Calculated properties

| Formula | Space group | System | Functional | Enthalpy difference with respect to the P4/ncc structure [meV/atom] |
|---|---|---|---|---|
| tungstic oxide | P-42_1m | at 8 gigapascals | PBEsol | 30.72 |